DFT results

Mg5Mn2O8 (Immm)
functional: r2SCAN+U
magnetic moment per atom: 0.00 μB/atom

cubic Cs₉PTe₃ (Pm-3m)
functional: r2SCAN+rVV10
magnetic moment per atom: 0.00 μB/atom